Simulation summary

SevenNet-l3i5 (machine-learned potential) predicts that ReO3-type TiF$_3$ has a lowest zone-centre optic mode frequency (negative when imaginary) of 173.1 1/cm.
PBEsol gives monoclinic HfZrTi$_2$Si$_4$ (No. 6) a lowest zone-centre optic mode frequency (negative when imaginary) of 136.1 1/cm, an electron-phonon coupling constant λ of 0.131 and a mean free path l$_e$ of conduction electrons at 300 K of 15.30 nm.
PET-OMat-S (machine-learned potential) gives trigonal MoCdInF$_6$ (No. 149) a lowest zone-centre optic mode frequency (negative when imaginary) of 58.21 1/cm.
SevenNet-l3i5 (machine-learned potential) predicts that BaCoNiP2 (I-4m2) has a lowest zone-centre optic mode frequency (negative when imaginary) of 74.02 1/cm.
r2SCAN gives beta-Al$_2$TiO$_5$ (No. 63) (-2% strain applied along the [001] axis) a lowest zone-centre optic mode frequency (negative when imaginary) of 181.1 1/cm, a ⟨ε$_∞$⟩ of 3.848 and a zero-frequency electronic refractive index (directional average) of 1.962. Experimentally, unstrained Al2TiO5 (Cmcm) has a refractive index of 2.025 (at 589 nm, least principal value).
PET-OMat-S (machine-learned potential) gives rhombohedral LuInSe$_2$ (No. 160) a lowest zone-centre optic mode frequency (negative when imaginary) of 39.96 1/cm.
PBEsol predicts that orthorhombic AlBP$_2$ (No. 31) (+0.75% strain applied along the [100] axis) has a lowest zone-centre optic mode frequency (negative when imaginary) of 87.78 1/cm, a lattice thermal conductivity (κ$_{xx}$ + κ$_{yy}$ + κ$_{zz}$)/3 at 300 K of 58.84 W m-1 K-1 and a mean phonon thermal conductivity κ$_{ph}$ at 300 K, excluding phonon-isotope scattering of 59.64 W m-1 K-1.
PBEsol gives chalcopyrite AgAlSe$_2$ (No. 122) (-1% strain applied along the [001] axis) a lowest zone-centre optic mode frequency (negative when imaginary) of 23.84 1/cm.